## Cu2 O4 Sc1 Y1 (space group No. 164), -3.6% biaxial strain parallel to (0001)
r2SCAN results
remark: doubtful
directionally averaged hole effective mass (harmonic mean): 1.516 m0